Simulation summary

With DFT (r2SCAN), we obtain for scandium at the Σ5 (210)[001] symmetric tilt grain boundary in fcc iridium (substituting on the most compressed Ir site, one solute atom per 0.83 nm²) (remark: this method missed its lab check) an energy change on moving the solute from a substitutional site in bulk Ir to the segregation site of 0.06 eV.